Computed values

Task: estimate the r²SCAN+rVV10 result for the reaction Sb(CH3)3(g) → Sb(CH3)2* + CH3* (dissociative adsorption; Sb(CH3)2 goes to the P atom and CH3 to the In atom) at two top atoms that face each other across a trough (bare In and bare P) on bare InP(110) (1.47 nm² supercell).
Answer: TS bond length of the new Sb-P bond 2.78 angstrom, TS bond length of the new C-In bond 2.48 angstrom and saddle-point distance R(Sb···C) of the bond broken in the reaction 2.60 angstrom